DFT results

Within HISS, a (110)-oriented film of Nb1 Ru3 Ti2 (t_film ≈ 9 Å, surface ∥ parent {110}_cubic) is found to have a calculated Eg of 0.00 eV.
Within GW (G0W0@r2SCAN), a (100) slab of Ag2 Al2 S1 Se3 (space group #5) (d_slab = 10.8 Å) is found to have a calculated Eg of 3.57 eV.
Within vdW-DF3-opt1, the (11-20) surface of Ba4PdCuZn2 (space group P-6m2) (11.2 Å film) is found to have a calculated Eg of 0.00 eV.
A (11-20) slab of Cl6 Ge1 K1 V1 (space group #149) (d_slab = 9.8 Å) was studied in HSE06, where its calculated Eg equals 2.25 eV.
Sr3Pd7Al2 (space group R-3m) was studied in r2SCAN, where its calculated Eg equals 0.00 eV.
Ti5Ru6Sb (space group Immm) was studied in r2SCAN+SOC, where its calculated Eg equals 0.00 eV.
Ge6 Ta1 Ti2 (space group #21) was studied in r2SCAN, where its calculated Eg equals 0.00 eV.
Within r2SCAN, ScZr4In (space group Cmmm) is found to have a calculated Eg of 0.00 eV.
Within HSE12, the (010) surface of Ga2AlAsSe3 (space group Cm) (7.7 Å film) (remark: doubtful: the cells may differ in a second way, such as a distortion that only some of them made, so their differences needn't come from the stated change) is found to have a calculated Eg of 2.89 eV.
A (100)-oriented film of Mg3 Si2 (t ≈ 8 Å, outermost Mg atoms replaced with Zn) was studied in TM, where its calculated Eg equals 0.00 eV.
A (001)-oriented film of Ag5 Sc6 Sn1 (approximately 7 Å thick, {110} in cubic notation, with copper replacing the outermost silver) was studied in HSEsol, where its calculated Eg equals 0.00 eV.
Within AM05, a (100) slab of Nb7 Ti1 (space group #139) (d_slab = 6.9 Å) is found to have a calculated Eg of 0.00 eV. When bulk Nb0.875Ti0.125 (alloy, Im-3m) is measured, the band gap is 0 eV (a metal, no gap).
Within optB88-vdW, a (110) slab of Ag3 Al1 Au4 (space group #123) (d_slab = 10.5 Å) is found to have a calculated Eg of 0.00 eV.
Within r2SCAN+SOC, Au4 Pt1 (space group #87) is found to have a calculated Eg of 0.00 eV.
Within N12-SX, the (110) surface of SrSiAs2 (space group I-42d) (10.1 Å film) is found to have a calculated Eg of 1.84 eV.
Within rVV10, Mo3 S3 Se1 Te2 (space group #8) is found to have a calculated Eg of 0.61 eV.
Ir1 Nb2 Ta2 (space group #69) was studied in rMS-RPBEl, where its calculated Eg equals 0.00 eV.
A (010) slab of Br2 Cl3 Tl5 (space group #12) (d_slab = 4.4 Å) was studied in PBEsol, where its calculated Eg equals 3.39 eV.
Within PBEsol, Y3CuAl5 (space group P-62m) is found to have a calculated Eg of 0.00 eV.
A (010) slab of Br1 Na1 O2 S1 (space group #11) (d_slab = 5.5 Å) was studied in HSE06, where its calculated Eg equals 2.75 eV.
Within LDA, a 2D sheet of S2 Se4 Sn3 (space group #12) (2L) is found to have a calculated Eg of 0.70 eV.
Within HSE06, a (11-20) slab of Ag2 Ca4 Ga1 Zn1 (space group #166) (d_slab = 12.8 Å) is found to have a calculated Eg of 0.00 eV.
Within HSE06, a (110) slab of Cr1 Mo4 V4 (space group #139) (d_slab = 19.2 Å) is found to have a calculated Eg of 0.00 eV.
Within LDA, a 2D sheet of Ge1 Se4 Sn1 (space group #11) (number of layers: 1) is found to have a calculated Eg of 0.21 eV.